DFT results

| formula | space group | case | functional | electron band mass [m_e] |
|---|---|---|---|---|
| CdInAlO4 | Imma, orthorhombic | - | PBE | 0.21 |
| BaSrZrHfO6 | F-43m, cubic | - | PBEsol | 0.48 |
| CuGaSiO4 | Cc, monoclinic | -1% equibiaxial strain in (001) | r2SCAN+D4 | 1.04 |
| Ba2LaNbO6 | C2/m, monoclinic | -3% equibiaxial strain in (100), other strain components zero | PW91 | 0.73 |
| Mg4IBr7 | Cm | - | PBEsol | 0.27 |
| Cd3Mg3S5Se | P3m1 | - | PBE | 0.20 |
| Y2ScAlO6 | P4/mmm, tetragonal | - | PBE | 0.50 |
| SnSi3C4 | P-43m, cubic | - | r2SCAN | 0.50 |
| Y2ScGaN4 | Cm, monoclinic | - | LDA (VWN) | 0.31 |
| KCaBi | P4/nmm, tetragonal | - | PBEsol | 0.16 |
| VOCl3 | P42/mnm, tetragonal | at p = 1.5 GPa | r2SCAN+D3(BJ) | 1.47 |
| Cs2TlBiCl6 | Fm-3m, cubic | - | PBEsol | 0.27 |